Y$_{4}$IrAg$_{3}$ (#166) by r2SCAN → Y 4d partial density of states at the Fermi level per eV per Y atom 0.85, Ir 5d partial density of states at the Fermi level per eV per Ir atom 0.30, Ag 4d partial density of states at the Fermi level per eV per Ag atom 0.075
Mg$_{5}$Sn$_{4}$Bi (#123) by r2SCAN → Sn 5s partial density of states at the Fermi level per eV per Sn atom 0.070, Sn 5p partial density of states at the Fermi level per eV per Sn atom 0.46, Bi 6s partial density of states at the Fermi level per eV per Bi atom 0.030, Bi 6p partial density of states at the Fermi level per eV per Bi atom 0.43
Mg3PtGa (P21/c) by r2SCAN → Pt 5d partial density of states at the Fermi level per eV per Pt atom 0.13, Ga 4s partial density of states at the Fermi level per eV per Ga atom 0.060, Ga 4p partial density of states at the Fermi level per eV per Ga atom 0.61
Y3CuAg (Cmcm) by r2SCAN → Y 4d partial density of states at the Fermi level per eV per Y atom 0.71, Cu 3d partial density of states at the Fermi level per eV per Cu atom 0.081, Ag 4d partial density of states at the Fermi level per eV per Ag atom 0.049